Ir (Fm-3m), interstitial O at the dislocation whose line lies at 60° to its 1/2⟨110⟩ Burgers vector, b = 1/2⟨110⟩, ξ ∥ ⟨110⟩, (111) glide plane, defect repeated periodically every 8.1 Å along the line / GGA-PBEsol / distance of its best site from the core's centre: 4.7 Å